niobium nitride (P6̄2m) | PBE | mass density 7.738 g/cc | avg. NN distance rNN 2.086 angstrom | lattice parameter a 5.228 angstrom | unit-cell edge length c 2.908 angstrom | shortest distance between niobium and a neighbouring atom 2.042 angstrom [lab value: NbN (fcc, Fm-3m): density = 8.4 g/cm³ (298 K)]